Simulation summary

At the r2SCAN molecular dynamics level, the N knock-on in Si3N4 (β-Si3N4 type, PKA site: off 3-fold axes, CN = 3 (Si), cell: 182 atoms, 0 K, recoil angle to [10-10] ≈ 3°, to a PKA→neighbor bond vector = 74°, impact parameter b = 0.2 Å for N at 4.2 Å along the recoil direction) (remark: not checked against measurements; from the kinematics of one head-on collision with a free atom) shows a minimum Xe ion energy to give the threshold recoil (for any lasting damage) of 56.5 eV and a minimum electron energy to give the threshold recoil (for any lasting damage) of 113 keV.